Calculated properties

According to HSEsol, the (0001) surface of Rh2NiAl4 in R-3m (13.3 Å film) has a work function φ of 4.4 eV. According to PBEsol, the (110) surface of L21 Ni2MnIn (thickness t = 6.3 Å) has a work function φ of 4.6 eV. According to r²SCAN+SOC, the (001) surface of Pt3Ge2Si2 in C2/m (10.0 Å film) has a work function φ of 4.7 eV. At the LDA level, the (001) surface of VPd in No. 129 (thickness t = 5.9 Å) shows a work function φ of 5.0 eV. According to r²SCAN+rVV10, the (100) surface of TaPt2Ni in No. 59 (thickness t = 11.0 Å) has a work function φ of 5.1 eV. At the SOGGA level, the (100) surface of BaSr8Ca4 in I4/m (22.1 Å film) shows a work function φ of 2.6 eV. According to MS-B86bl, a thin film exposing the (110) face of Li2CdSb (around 7 Å in thickness) has a work function φ of 3.7 eV. According to r2SCAN, the (101) surface of Cu2SiSe4 in I-42m (9.5 Å film) has a work function φ of 5.7 eV. At the PBEsol level, the (010) surface of Ag5F6 in C2/m (14.6 Å film) shows a work function φ of 5.6 eV. At the MS1 level, a thin film exposing the (100) face of Y5P4S (thickness ≈ 9 Å, indexed as {310} in the underlying cubic cell) shows a work function φ of 3.2 eV. At the HSE06 level, the (100) surface of IrGe in No. 62 (thickness t = 8.3 Å) shows a work function φ of 4.9 eV. At the r2SCAN level, the (110) surface of RhCoZnAl in No. 216 (thickness t = 6.2 Å) shows a work function φ of 4.8 eV. At the PBEsol level, the (11-20) surface of Nb4B2SnS in No. 187 (thickness t = 6.6 Å) shows a work function φ of 4.1 eV. According to HISS, the (110) surface of RuZn4 in I4/m (13.2 Å film) has a work function φ of 3.3 eV. At the r2SCAN level, a thin film exposing the (100) face of TaVMo (about 8 Å thick, orientation given in the ordered crystal's axes, with titanium in place of the outermost vanadium) shows a work function φ of 3.8 eV. According to HSE06, the (100) surface of orthorhombic RuB2 (thickness t = 10.0 Å) has a work function φ of 5.0 eV. According to PBEsol, the (100) surface of Ti2VO6 in Pnnm (9.3 Å film) has a work function φ of 5.1 eV. According to MS-B86bl, an ultrathin sheet of W2ReS3Se3 in No. 8 (1 ML) (remark: doubtful) has a work function φ of 3.4 eV. According to LDA, a neutral In vacancy in a sheet of InSiS3 (30-atom cell) (remark: doubtful) has a work function φ of 5.7 eV. At the HSEsol level, a (100) film of Cu8Al (about 8 Å thick ({110} on the underlying cubic axes), with Ni for the outermost Cu) shows a work function φ of 4.5 eV. At the PBEsol level, the (10-11) surface of TaCo6Ge6 in No. 191 (thickness t = 7.5 Å) shows a work function φ of 4.9 eV. According to PBEsol, the (100) surface of Mg6AgAl in No. 139 (thickness t = 8.9 Å) has a work function φ of 3.8 eV. According to LDA, a neutral vacant In site (Va(In)) (5-fold site) in a sheet of In2SSeTe (calculated in a cell of 35 atoms) (remark: doubtful: the cells may differ in a second way, such as a distortion that only some of them made, so their differences needn't come from the stated change) has a work function φ of 4.9 eV. At the optB88-vdW level, the (110) surface of Nb3SiN in Cmcm (6.3 Å film) shows a work function φ of 4.0 eV.